Computed values

With r2SCAN, we obtain for BaO₆Ru₃ [Cmcm, orthorhombic] a formation energy of -1.46 eV/atom.
With HSE06+D3, we obtain for AgCdRbTe₂ [Pnma, orthorhombic] a formation energy of -0.63 eV/atom.